Calculated properties

When LuO2H (R-3m) is calculated with HSE06 hybrid DFT, the calculated electronic band gap is 5.6 eV. We ran r2SCAN+rVV10 on Rb2AgNbSe4 (Fddd) and found that its calculated electronic band gap is 2.0 eV. When NbSeCl3 (P2/c) is calculated with evGW0, the calculated electronic band gap is 2.4 eV. We ran r2SCAN+rVV10 on half-Heusler CePdBi and found that its calculated electronic band gap is 0.4 eV.